First-principles data

compound, symmetry, case, functional, remark, result
OH on Mo(110) with 8.9 preadsorbed Cl atoms per nm², -, 1.12 nm² cell, rev-vdW-DF2, "this method missed its lab check on clean surfaces; the layer rearranges into a higher form than its reference, and a lower one may exist", formation energy (against H2O(g) and H2(g)) -0.68 eV; change in adsorption energy from the clean surface (positive if weaker) 0.73 eV
InGaZnO4 quenched into the amorphous state at 3 K ps⁻¹, -, "O atom (bonded to 2 In and 1 Ga; 3.69 Å from the defect) at interstitial H (charge +1; as a hydroxyl; nearest metals Zn at 2.4 Å, Zn at 2.4 Å, In at 2.6 Å, Zn at 2.7 Å and In at 2.9 Å)", DFT-r2SCAN, such values missed their lab check; a learned potential made the glass, quadrupole coupling C_Q of ¹⁷O 3.88 MHz; field-gradient asymmetry η 0.88
amorphous In2O3, -, "In atom (neighbours O at 2.13, 2.19, 2.20 and 2.23 Å; H at 1.76 Å; nearest metal In at 3.26 Å; 1.76 Å from the defect) at an O vacancy holding one H (charge -1; as H on metal; the missing O was bonded to 3 In; nearest metals In at 2.1 Å, In at 2.4 Å, In at 2.5 Å, In at 3.2 Å and In at 3.6 Å)", DFT-r2SCAN, "such values missed their lab check, which had only other elements; a learned potential made the glass; it may ionize in a larger cell; metals trap two of the electrons, and in HSE06 such forms are almost never as stable as charge +1; includes a lasting rearrangement of the glass", quadrupole coupling C_Q of ¹¹⁵In -229 MHz; field-gradient asymmetry η 0.66
gaseous AlBr3(CO)⁺, -, "doublet, cation of: tribromo(carbonyl)aluminium", ωB97X-D3(BJ), -, Hirshfeld charge on the Al atom 0.45 e; least positive Hirshfeld charge on one Br atom -0.04 e; most positive Hirshfeld charge on one Br atom 0.14 e; Hirshfeld charge on the carbonyl ligand 0.30 e; Hirshfeld spin population on the Al atom 0.01; lowest Hirshfeld spin population on one Br atom 0.00
orthorhombic nickel monosilicide, Pnma, "unsupported (100) film with a thickness of 3.07 nm, made, 48 atomic layers, both faces Si-terminated and cut 0.87 Å above the next Ni layer", RPBE on rescaled r2SCAN geometries, -, density of states at the Fermi level 0.353 states/(eV atom)
gaseous Zr(NEt2)⁻, -, "triplet, anion of: (diethylamido)zirconium", ωB97M-V//ωB97X-D3(BJ), "the singlet is spin-contaminated, so the true gap is probably about twice this", electronic energy of the singlet relative to the triplet 0.26 eV
neutral Si atom interacting with a neutral Ge atom in vacuum, -, "lowest electronic state found, head-on collision, by centre-of-mass energy", scalar-relativistic Hartree-Fock, not checked against measurements, distance of closest approach (at 1000 eV) 0.4802 Å; distance of closest approach (at 3000 eV) 0.3187 Å
wurtzite-structure GaN with 33.3% of its cation sites occupied by Sc, -, "(0001) film at 0% biaxial strain, one quasi-random Ga32Sc16N48 cell, lowest unconstrained path found for polarization reversal in 48 formula units", DFT-r2SCAN, not checked against measurements, switching barrier 83.4 meV per formula unit
gaseous VCl2, -, name: vanadium dichloride, r2SCAN-D4//ωB97X-D3(BJ), not checked against measurements, vertical ionization energy 9.18 eV; adiabatic ionization energy 8.86 eV; vertical electron affinity 1.41 eV; adiabatic electron affinity 1.57 eV; anion vertical detachment energy 1.83 eV
a-Si3N4 with 4.3 NH2/nm² and 4.3 NH/nm², -, "reaction [C2H3O2]* + RuCp2 → C5H5* + [C2H3O2]Ru(C5H5) (RuCp2 = bis(cyclopentadienyl)ruthenium) at a full inhibitor layer of acetic acid (bound by AcOH + NH2* → C2H3O2* + NH3; 4.3 per nm²), less one molecule per cell,, 1.16 nm² cell, gas at 10 Pa", transition-state theory on HSE06-D3(BJ)//r2SCAN+rVV10, "not checked against measurements; from a constrained structure, not a true saddle; its edge-sharing tetrahedra may be unusually reactive; one patch of a glass that a learned potential made; the slab has a lower form; with estimated vibrations", log10 of the rate constant of the reaction from the adsorbed state in s⁻¹ (250 °C) -36.2
H-covered 4H-SiC(0001) surface with steps one bilayer high, -, "reaction SiCl2(g) + H* → SiHCl2* (insertion in a surface bond) at a surface C atom at a step's edge, 2.62 nm² cell", transition-state theory on ωB97M-V//r2SCAN+rVV10, not checked against measurements, "log10 of the rate of crossing the barrier in s⁻¹ (from the gas at 1 Torr, per free site, 1100 °C) -5.7; log10 of the rate of crossing the barrier in s⁻¹ (from the gas at 1 Torr, per free site, 1350 °C) -4.4; log10 of the rate of crossing the barrier in s⁻¹ (from the gas at 1 Torr, per free site, 1600 °C) -3.4; log10 of the rate constant of crossing the barrier in s⁻¹ (from the adsorbed state, 1100 °C) 3.1; log10 of the rate constant of crossing the barrier in s⁻¹ (from the adsorbed state, 1350 °C) 4.5"
SiH3 adsorbed on Ru(10-15), -, -, rev-vdW-DF2, "some starts fell apart, so it may be short-lived", shortest bond from adsorbate Si to surface Ru 2.38 Å; shortest bond from adsorbate H to surface Ru 1.73 Å; longest Si-H bond length within the adsorbate 1.79 Å
amorphous SiO2 with 4.1 OH/nm², -, "H2 adsorbed on a full inhibitor layer of acetic acid (bound by AcOH + OH* → C2H3O2* + H2O; 3.4 per nm²), 1.45 nm² cell", HSE06-D3(BJ)//r2SCAN+rVV10, r2SCAN+rVV10 missed its lab check on layers' densities and losses; one patch of a glass that a learned potential made; the slab has a lower form, molecular adsorption energy (negative if bound) -0.12 eV
interstitial Mo inside the layer of free-standing Janus 2H-MoSSe monolayer, -, -, DFT-HSE06, the same atoms are lower as another defect; not checked against measurements, binding energy of the free neutral atom to the sheet (positive if bound) 0.72 eV
the gas-phase dissociative electron attachment e⁻ + GaMe2(OiPr) → GaMe(OiPr)⁻ + CH3, -, -, PBE0-D3(BJ)//ωB97X-D3(BJ), not checked against measurements, thermochemical threshold energy at 0 K 1.67 eV
pristine Cu(111), -, "(cyclopentadienyl)tris(dimethylamido)hafnium adsorbed on a full inhibitor layer of methanethiol (bound by MeSH → CH3S* + ½ H2; 6.1 per nm²), less one molecule per cell,, 1.48 nm² cell, gas at 10 Pa", transition-state theory on rev-vdW-DF2//r2SCAN+rVV10, not checked against measurements; with estimated vibrations, "log10 of the equilibrium fractional coverage by the intact molecule, ignoring reactions (250 °C) -8.8"
free-standing (001) slab of polar orthorhombic (Pca21) ZrO2 with 6 cation layers, -, "polar axis c, 1×2 cell, with 3 × (OH⁻ added on the positive face and H⁺ added on the negative face) per 53 Å² cell", HSE06 on r2SCAN+rVV10 geometries, not checked against measurements, energy of the crystal that it was cut from relative to the bulk monoclinic (P21/c) phase 62.7 meV per cation
elementary step CH2CF2* + * → CHCF2* + H* on Ir(111), -, -, r2SCAN+rVV10//rev-vdW-DF2, not checked against measurements, reaction energy (each species adsorbed separately) -0.22 eV
gaseous RuH(CO)2, -, name: dicarbonylhydridoruthenium, CCSD(T)//ωB97X-D3(BJ), not checked against measurements; spin-contaminated, vertical electron affinity 1.23 eV
glassy AlF3, -, "ligand transfer F* + AlCl(CH3)2 → Cl* + AlF(CH3)2, which hands Cl to a top Al atom (originally bonded to 5 F), 1.39 nm² cell", rev-vdW-DF2//r2SCAN+rVV10, r2SCAN+rVV10 missed its lab check on barriers; a higher saddle may lie on the way; a lower path may exist; one site of one small amorphous model; the barrier may be largely the molecule's release from another site, "activation barrier (from the adsorbed state) 0.92 eV; transition-state energy (relative to the separated reactants) -0.92 eV; reverse barrier (from the adsorbed products) 0.09 eV; overall barrier (largest rise from any state to a later one, desorption included) 1.93 eV"
the reaction Ti(N(CH3)2)2Cl2* → Ti(CH3NCH2)(N(CH3)2)Cl2* + H* on Al-terminated Al3Ti(110), -, -, RPBE//rev-vdW-DF2, -, activation barrier from the adsorbed reactant 1.71 eV; energy of the transition state relative to the gas-phase reactant 1.54 eV
W2NiP3, C2/m, "r2SCAN structure, axes b < c < a", DFT-r2SCAN, -, "product ρλ of resistivity and mean free path (constant mean free path, from the conductivity's mean over directions) 22.0 ×10⁻¹⁶ Ω m²"
orthorhombic Al2Ti, Cmmm, "0.2 at.% excess Ti, with the a axis shorter than b", r2SCAN + dilute-defect thermodynamics, this method missed its lab check on diffusion in compounds; a lower path may exist; uses lower magnetic states in which it wasn't relaxed, "effective activation energy at 300 °C of diffusion by the divacancy, formation plus migration (along b) 5.02 eV; effective activation energy at 300 °C of diffusion by the Ti interstitial, formation plus migration (along b) 5.81 eV"
diamond cubic silicon, Fd-3m, "Zn interstitial, net spin 0 μB at charge +2 and 1 μB at charge +1", DD-r2SCAN, -, transition level above valence band (+2/+1) 0.26 eV; transition level below conduction band (+2/+1) 0.89 eV